ZrSnPt2Se8 (#1), under biaxial strain of +2% in the (001) plane | evGW@r2SCAN | calculated Eg (direct) 1.710 eV